At the PET-MAD-S 1.6 (machine-learned potential) level, YSc4AlN6 (space group Pm) (sheared by +3.6% between the [001] and [010] axes) shows an energy relative to the unstrained cell of 6.371 meV/atom and a shear stress of 4.998 GPa. According to HSE06@PBE, dolomite-type CaB2SnO6 (at a pressure of 16 GPa) has a computed smallest direct gap of 6.757 eV.